Computed values

Calculations on MgPt₄Ti₃ (space group R3̄m, rhombohedral) with PBEsol yield a density of states N(E) averaged over approximately E_F ± 0.2 eV of 0.862 states/eV per atom. Calculations on GeHfMnRh (space group F4̄3m, cubic) with RPA@r2SCAN yield a formation energy from the elements of -0.50 eV/atom. In experiments on BiF3 (cubic, Fm-3m) at ambient pressure, the density is 8.3 g/cm³ (298 K). With HSE06, we obtain for BiF3 (space group P63/mmc) (at 5 GPa) an a of 4.034 Å, a cell length c of 7.089 Å, a crystal density of 8.843 g/cm3, an average nearest-neighbor distance of 2.328 Å, a min. Bi–1NN distance of 2.328 Å and a first-shell Bi bond distance (max.) of 2.628 Å. With r2SCAN, we obtain for Al₆CoCu₂Ru (space group P3m1, trigonal) a theoretical energy gap of 0.00 eV. Calculations on Hg₃Mg₂S₆Zn (space group P3m1, trigonal) (under 2 GPa pressure) with HSE06 yield an average volume per atom of 23.2 Å³ per atom. With SOGGA, we obtain for BiCrCl6 (space group C2) (spins parallel) a largest atomic spin magnetic moment of 2.857 Bohr magnetons. Calculations on CdSiO3 (space group R-3c) with MACE-MPA-0 (machine-learned potential) yield a G_H of 107.0 GPa, a Hill-averaged Young's modulus of 276.2 GPa, a Voigt-Reuss-Hill Poisson ratio ν_VRH of 0.290, a longitudinal sound velocity v_l (polycrystalline) of 7.422 km/s, a polycrystalline transverse sound velocity of 4.033 km/s and a Debye temperature (elastic) of 632.2 K. Calculations on MnB4 (space group Pnnm) (+1% biaxial strain in the (100) plane) with PET-OMat-S (machine-learned potential) yield an E(ε) − E(0) of 2.880 meV/atom and a mean in-plane stress σ_∥ (positive = tensile) of 6.255 GPa.